Crystal; System; Functional; Remark; ⁷¹Ga C_Q [MHz]
a-InGaZnO4 cooled at a rate of 270 × 10¹² K/s; "Ga atom (bonded to 5 O; 3.88 Å from the defect) at an O vacancy holding two H (charge 0; as two H on metals; the missing O was bonded to 3 Zn; nearest metals Zn at 1.6 Å, Zn at 2.1 Å, Zn at 2.3 Å, Zn at 3.1 Å and In at 3.7 Å)"; HSE06 on r²SCAN geometries; "such values missed their lab check; a learned potential made the glass"; 10.0